DFT results

Formula & Space group & System & Method & Remark & net reaction energy per atom removed [eV] \\
\hline
bulk W & Im-3m & etch reaction W(s) + 5 CO(g) → W(CO)5(g) & r2SCAN+rVV10 & not checked against measurements & -2.94 \\
HfF₄(100) surface with one added formula unit of HfF₄ & - & reaction Hf* + 4 F* + 4 HI(g) → HfI4(g) + 4 HF(g) at the added Hf atom (originally bonded to 6 F), 1.52 nm² surface cell & rev-vdW-DF2//r2SCAN+rVV10 & r2SCAN+rVV10 missed its lab check on which materials etch & 2.82 \\
BaF2(111) & - & reaction Ba* + 2 F* + HNMe2(g) → Ba vacancy + BaF(NMe2)(g) + HF(g) at a top Ba atom (originally bonded to 7 F), 1.48 nm² cell & HSE06-D3(BJ)//r2SCAN+rVV10 & r2SCAN+rVV10 missed its lab check on which materials etch & 7.50 \\
ZnF₂(110) surface & - & reaction Zn* + 2 F* + iPrOH(g) → Zn vacancy + ZnF(OiPr)(g) + HF(g) at a top Zn atom (originally bonded to 5 F), 1.65 nm² surface cell & rev-vdW-DF2//r2SCAN+rVV10 & r2SCAN+rVV10 missed its lab check on which materials etch & 3.35 \\
m-HfO₂(-111) fluorinated to 18.3 F per nm² & - & reaction Hf* + 4 F* + 4 H2(g) → Hf vacancy + HfH4(g) + 4 HF(g) at a top Hf atom (originally bonded to 6 F; already out on the surface, 6.3 Å from its lattice site), with surface reconstruction, 1.31 nm² surface cell & r2SCAN+rVV10 & this method missed its lab check on which materials etch; the last uptake includes an O atom's return to its site; the surface has many rebuilt forms, and lower ones may exist; the surface is metastable, as it has a lower form & 12.22 \\
GaF3(01-12) at its sixfold site & - & reaction Ga* + 3 F* + H(Me2amd)(g) → Ga vacancy + GaF2(Me2amd)(g) + HF(g) (Me2amd = N,N'-dimethylacetamidinate) at a top Ga atom (originally bonded to 6 F), 2.01 nm² cell & ωB97M-V//r2SCAN+rVV10 & r2SCAN+rVV10 missed its lab check on which materials etch & 3.66 \\
periodic bulk crystal of SnF₄ & I4/mmm & etch reaction SnF4(s) + DME(g) → SnF4(DME)(g) (DME = 1,2-dimethoxyethane) & RPBE//r2SCAN+rVV10 & only r2SCAN+rVV10 has a lab check's verdict & -0.31 \\
α-AlF₃(01-12) decorated with a single added AlF₃ unit & - & reaction Al* + 3 F* + DME(g) → AlF3(DME)(g) (DME = 1,2-dimethoxyethane) at the added Al atom (originally bonded to 5 F), 1.92 nm² surface cell & rev-vdW-DF2//r2SCAN+rVV10 & not checked against measurements & 1.37 \\
fivefold site on the (100) surface of ScF₃ & - & reaction Sc* + 3 F* + 2 Zn(C2H5)2(g) → Sc vacancy + ScF(C2H5)2(g) + 2 ZnF(C2H5)(g) at a top Sc atom (originally bonded to 5 F), 1.62 nm² surface cell & RPBE//r2SCAN+rVV10 & r2SCAN+rVV10 missed its lab check on which materials etch; includes a rearrangement of the surface; the vacancy's form may be peculiar to r2SCAN+rVV10 & 7.37 \\
fluorinated rutile SnO₂(110) slab with 9.3 surface F per nm² & - & reaction Sn* + 4 F* + 2 HNMe2(g) → Sn vacancy + SnF2(NMe2)2(g) + 2 HF(g) at a top Sn atom (originally bonded to 5 O and 1 F), 1.29 nm² surface cell & r2SCAN+rVV10 & this method missed its lab check on which materials etch; sensitive to the slab's thickness & 6.80 \\
periodic bulk crystal of SrF₂ & Fm-3m & etch reaction SrF2(s) + 2 CO(g) → SrF2(CO)2(g) & RPBE//r2SCAN+rVV10 & only r2SCAN+rVV10 has a lab check's verdict & 2.89 \\
bulk NiF2 & P42/mnm & etch reaction NiF2(s) + HCOOH(g) → NiF(HCOO)(g) + HF(g) & r2SCAN+rVV10 & - & 3.24 \\
bulk MgO & Fm-3m & etch reaction MgO(s) + 2 HCl(g) + DME(g) → MgCl2(DME)(g) + H2O(g) (DME = 1,2-dimethoxyethane) & r2SCAN+rVV10 & - & -0.39 \\
LiF(100) surface & - & reaction Li* + F* + N2H4(g) → Li vacancy + LiF(N2H4)(g) at a top Li atom (originally bonded to 5 F), 1.18 nm² surface cell & RPBE//r2SCAN+rVV10 & not checked against measurements & 2.39 \\
YF₃(010) surface with one added formula unit of YF₃ & - & reaction Y* + 3 F* + Sn(acac)2(g) → YF2(acac)(g) + SnF(acac)(g) at the added Y atom (originally bonded to 6 F), 1.66 nm² surface cell & ωB97M-V//r2SCAN+rVV10 & r2SCAN+rVV10 missed its lab check on which materials etch & 2.38 \\
bulk PdCl2 & Pnnm & etch reaction PdCl2(s) + 2 CH3CN(g) → PdCl2(CH3CN)2(g) & r2SCAN+rVV10 & - & 0.10 \\
CaF₂(111) surface & - & reaction Ca* + 2 F* + 2 CO(g) → Ca vacancy + CaF2(CO)2(g) at a top Ca atom (originally bonded to 7 F), 1.52 nm² surface cell & r2SCAN+rVV10 & not checked against measurements & 5.78 \\
β-ZrF4(100) with one added ZrF4 unit & - & reaction Zr* + 4 F* + 3 CH3COOH(g) → ZrF(CH3COO)3(g) + 3 HF(g) at the added Zr atom (originally bonded to 6 F), 1.54 nm² cell & r2SCAN+rVV10 & this method missed its lab check on which materials etch & 2.25 \\
periodic bulk crystal of MgF₂ & P42/mnm & etch reaction MgF2(s) + Htfac(g) → MgF(tfac)(g) + HF(g) (tfac = trifluoroacetylacetonate) & r2SCAN+rVV10 & - & 3.51 \\
(111) face of β-PbF₂ & - & reaction Pb* + 2 F* + NH3(g) → Pb vacancy + PbF2(NH3)(g) at a top Pb atom (originally bonded to 7 F), 1.35 nm² surface cell & HSE06-D3(BJ)//r2SCAN+rVV10 & not checked against measurements; the vacancy's form may be peculiar to r2SCAN+rVV10 & 2.29 \\
periodic bulk crystal of CuCl & F-43m & etch reaction CuCl(s) + TMEDA(g) → CuCl(TMEDA)(g) (TMEDA = tetramethylethylenediamine) & ωB97M-V//r2SCAN+rVV10 & only r2SCAN+rVV10 has a lab check's verdict & 0.27 \\
CdF2(111) & - & reaction Cd* + 2 F* + HNMe2(g) → Cd vacancy + CdF(NMe2)(g) + HF(g) at a top Cd atom (originally bonded to 7 F), 1.50 nm² cell & HSE06-D3(BJ)//r2SCAN+rVV10 & r2SCAN+rVV10 missed its lab check on which materials etch & 4.76 \\
amorphous HfOF₂ & - & reaction Hf* + 4 F* + 2 C2H6(g) → Hf vacancy + HfF2(C2H5)2(g) + 2 HF(g) at a top Hf atom (originally bonded to 6 F), 1.39 nm² surface cell & ωB97M-V//r2SCAN+rVV10 & r2SCAN+rVV10 missed its lab check on which materials etch; one site of one small amorphous model & 7.80 \\
periodic bulk crystal of CaO & Fm-3m & etch reaction CaO(s) + 2 CH3OH(g) → Ca(OCH3)2(g) + H2O(g) & r2SCAN+rVV10 & - & 2.77 \\